Computed values

With r2SCAN+rVV10, we obtain for the etch step (*O)SiF3 + H2O(g) → *OH + SiF3(OH)(g) (H2O breaking the last Si-O back bond; once the site has reacted with 1 HF) on α-quartz SiO₂(0001) with a geminal silanol density of 9.7 × 10^14 OH/cm² (simulation cell with a 1.44 nm² cross-section parallel to the surface) a silicon-oxygen distance in the transition-state geometry, for the bond that forms of 1.75 Å, an oxygen-hydrogen distance in the transition-state geometry, for the bond that forms of 1.19 Å, an oxygen-hydrogen distance in the transition-state geometry, for the bond that breaks of 1.27 Å, a silicon-oxygen distance in the transition-state geometry, for the bond that breaks of 1.89 Å and a lower bound on the barrier's imaginary frequency along the reaction coordinate at the transition state of 1027 cm⁻¹.